Calculated properties

| formula | symmetry | system | method | remark | result | measured |
|---|---|---|---|---|---|---|
| As2FeZr6 | #189 | - | hybrid DFT (HSE06) | - | bulk modulus 133 GPa | - |
| GaMgRu | #107 | (110) surface plane, 13.5 Å thin film | DFT (LDA) | - | density of states within about 0.2 eV of the Fermi level 0.611 states/eV per atom | - |
| O6Sc3Zr | #11 | - | MACE-MPA-0 (machine-learned potential) | - | shear modulus (Hill average) 81.19 GPa; Young's modulus (Hill average) 211.4 GPa; Poisson's ratio (Hill average) 0.302; longitudinal speed of sound in a polycrystal 7.762 km/s; transverse speed of sound in a polycrystal 4.135 km/s; elastic Debye temperature 613.6 K | - |
| AgAl5TiW2 | #42 | (010) surface plane, 6.7 Å thin film | DFT (PBEsol) | - | surface energy 1.88 J/m² | - |
| Ag2AlLa8 | #12 | (110) surface plane, 4.9 Å thin film | hybrid DFT (HSE06) | - | density of states within about 0.2 eV of the Fermi level 1.250 states/eV per atom | - |
| Cd5Pb3Sn2Se4Te6 | C2 | - | DFT (r2SCAN) | - | density 7.099 g/cm³; mean distance to the nearest neighbour 2.911 Å; lattice constant a 7.566 Å; lattice constant b 21.59 Å; lattice constant c 7.589 Å; β of the conventional cell 109.2 ° | - |
| ordered Cd0.6Zn0.4Se0.2Te0.4S0.4 | #6 | - | Stillinger-Weber (force field) | - | volume 26.7 Å³ per atom | - |
| Ru5Co3 | P3m1 | (11-20) surface, 4.0 Å film | DFT (PBEsol) | - | mean distance to the nearest neighbour 2.382 Å; distance between the film's outermost nuclei 2.469 Å; shortest distance between two atoms 2.270 Å | - |
| Co3Al3Si | R-3m | neutral Si interstitial, 28-atom cell | DFT (PBEsol) | doubtful | net spin moment of the cell 0.000 μB | - |
| BC4CuN4 | #215 | Zn(N), substitution level 1/16 | DFT (r2SCAN) | - | calculated gap between filled and empty levels 0.708 eV | - |
| HgPSbSn3 | #11 | - | DFT (PBEsol) | - | lattice constant a 7.201 Å; lattice constant b 3.943 Å; lattice constant c 11.41 Å; density 7.454 g/cm³; mean distance to the nearest neighbour 2.803 Å; β of the conventional cell 102.6 ° | - |
| Cu3BiS4 | I-42m | neutral Bi vacancy, 32-atom cell | DFT (r2SCAN) | - | density of states within about 0.4 eV of the Fermi level 0.697 states/eV per atom | - |
| Ga2NiSc | #63 | (001) surface plane, 12.8 Å thin film | DFT (r2SCAN) | - | work function 4.33 eV | - |
| C3MoNbW | #6 | - | DFT (PBEsol) | doubtful: it relaxed to a cell whose proportions differ from the given one's by over 8% | volume 10.6 Å³ per atom | - |
| B19 AuTi martensite | - | (100) surface plane, 13.8 Å thin film | hybrid DFT (HSE06) | - | density of states within about 0.2 eV of the Fermi level 0.475 states/eV per atom; spin polarisation near the Fermi level -2.43 %; largest spin moment on one atom 1.244 μB | - |
| cubic Al3Ti | - | - | DFT (PBEsol) | - | formation energy -0.38 eV per atom | Al3Ti (γ, I4/mmm): formation enthalpy -142.3 kJ/mol |